DFT results

ωB97X-D3(BJ) run on gaseous Al2Me6⁺, doublet, cation of: trimethylaluminium dimer finished: lowest Hirshfeld spin population on one methyl ligand = 0.00, highest Hirshfeld spin population on one methyl ligand = 0.74
DFT-r2SCAN run on B1 MgO, B substituting for Mg, charge -1, atom: B with 1 O at 1.36 Å, part of the defect finished: Bader charge of B (ground state) = 0.81 e
B3LYP-D4/C-PCM with no outer waters run on NiI(H2O)5⁺ (aq), octahedral, triplet finished: bond length from Ni to I = 2.752 Å, shortest bond length from Ni to water = 2.094 Å, longest bond length from Ni to water = 2.113 Å
ωB97X-D3(BJ) run on gaseous CClBr3⁻, doublet, anion of: tribromochloromethane finished: largest Br-C-Cl angle = 111 degrees
PBEsol + Landauer transport run on the (33-62)[1-100] symmetric tilt grain boundary in hcp Ru (remark: the same calculation in r2SCAN missed its lab check) finished: specific resistance = 0.551 fΩ m², mean electron reflection probability = 45.6 %, Landauer conductance per area = 0.8281 ×10¹⁵ S/m²
PBEsol ΔSCF on r2SCAN+rVV10 geometries run on clean β-Si3N4(0001) surface, Hf atom (bonded to 4 N, and to 3 N of the surface) of intact adsorbed Hf(NMe2)4, coverage 0.67 per nm² (remark: its lab check passed, but had no case like this; the surface is metastable, as it has a lower form; partly dissociated, with a bond stretched by over 18%; its calibration, in a metal, may not carry over; less sure, as electrons probably drifted into a level that the hole pulls down; less sure for a transition metal in a compound) finished: core-level Hf 4f7/2 binding energy (from the vacuum level of the adsorbate-free surface, calibrated to one measured line) = 21.74 eV
CCSD(T)//ωB97X-D3(BJ) run on gas-phase dissociative electron attachment e⁻ + SiH2(OMe)2 → SiH2(OMe)⁻ + OCH3 (remark: not checked against measurements) finished: thermochemical threshold energy at 0 K = 3.80 eV
r2SCAN+rVV10 on rescaled r2SCAN geometries run on Rh (Fm-3m), bound vacancy–boron pair, B next to 5 Rh (remark: not checked against measurements) finished: binding energy of interstitial B to the vacancy (positive if they attract, without zero-point energy) = 0.72 eV, binding energy of interstitial B to the vacancy (positive if they attract, with zero-point energy from r2SCAN) = 0.75 eV
PBE0-D3(BJ) on r2SCAN+rVV10 geometries run on hydrogenated a-SiCN containing 39 atom % H (Si36N22C28H54 supercell), reaction Si-H + HF → Si-F + H2 of one molecule with one Si-H bond, at one 1.47 Å bond picked as typical, with the attacked Si bonded to 1 H and 3 N, and the leaving H to 1 Si (remark: not checked against measurements; the glass is a bond-switching model) finished: energy of the molecule beside the bond before it reacts (relative to the free gas and the empty glass) = -0.38 eV
r2SCAN + one-dimensional multiphonon theory with HSE06 coupling run on monoclinic HfO2, vacancy on the O sublattice, on the O site with 3 Hf neighbours at a mean 2.08 Å, net spin 0 μB at charge +2 and 1 μB at charge +1 (remark: from an extrapolated curve; other routes probably dominate; such values missed their lab check badly, and real capture can be far faster) finished: direct multiphonon capture cross-section at 300 K (electron capture at charge +2) = 3.1e-15 cm²
PBE0-D3(BJ)//ωB97X-D3(BJ) run on gas-phase ion-pair formation e⁻ + Ru(allyl)(cod) → Ru(allyl)⁻ + cod⁺ + e⁻, cod: 1,5-cyclooctadiene (remark: not checked against measurements; a ground state's spin is unsure; lacks the spin-orbit correction) finished: thermochemical threshold energy at 0 K = 11.10 eV
LC-ωPBE-D3(BJ)/SMD//B3LYP-D4 run on breaking of the Si–O bond in the SiO2 model compound Si(OH)2F-OSiH3 by ethanoic acid under aqueous conditions, 3 further explicit waters, etchant at 1 mol/L, associative path (remark: this method missed its lab check; in ωB97M-V/SMD it lies below a neighboring minimum, so is no barrier from that side) finished: Gibbs energy of the first transition state relative to the separated reactants (Si-O forms and 2 H transfers, 25 °C) = 39.9 kJ/mol, Gibbs energy of the second transition state relative to the separated reactants (H transfer, 25 °C) = 65.7 kJ/mol
HISS run on β-Ga2O3, Cu substituting for Ga, on the Ga site with 6 O neighbours at a mean 2.00 Å, net spin 2 μB at charge 0 and 1 μB at charge -1 (remark: from an extrapolated curve; such barriers missed their lab check, and real ones can be far lower) finished: classical capture barrier from the configuration-coordinate curves (electron capture at charge 0) = 0.93 eV
HSE06 on r2SCAN geometries run on amorphous In-Ga-Zn-O (In:Ga:Zn = 1:3:2), O atom (bonded to 1 In, 2 Ga and 1 Zn at 1.89 to 2.39 Å), defect-free, quenched sample 4 (remark: such values missed their lab check; a learned potential made the glass) finished: quadrupole coupling C_Q of ¹⁷O = -1.91 MHz
transition-state theory on ωB97M-V//r2SCAN+rVV10 run on hydroxylated α-cristobalite SiO2(101) with 4.9 single silanols per nm², reaction Hf-O-H* + SiH3(NiPr2) → Hf-O-SiH3* + HNiPr2 (next cycle's ligand exchange; following O-H* + HfCl4 → O-HfCl3* + HCl and then O-HfCl3* + H2O → O-HfCl2(OH)* + HCl and then O-HfCl2(OH)* + H2O → O-HfCl(OH)2* + HCl and then O-HfCl(OH)2* + H2O → O-Hf(OH)3* + HCl; the grafted Hf is bonded to one O and one OH of the surface), 1.63 nm² cell (remark: r2SCAN+rVV10 missed its lab check on barriers) finished: log10 of the rate constant of crossing the barrier in s⁻¹ (from the adsorbed state, 100 °C) = 7.6, log10 of the rate constant of crossing the barrier in s⁻¹ (from the adsorbed state, 200 °C) = 8.5, log10 of the rate constant of crossing the barrier in s⁻¹ (from the adsorbed state, 300 °C) = 9.1, log10 of the rate constant of crossing the barrier in s⁻¹ (from the adsorbed state, 400 °C) = 9.5
r2SCAN+rVV10 run on initially bare rutile TiO2(110), after adsorbing 5.2 HBr per nm², 1.15 nm² cell (remark: from a provisional projection; sensitive to the slab's thickness) finished: mean Br-Ti ICOHP (added Br bonded to 1 Ti) = -2.43 eV, mean Br-Ti bond order ICOBI (added Br bonded to 1 Ti) = 0.49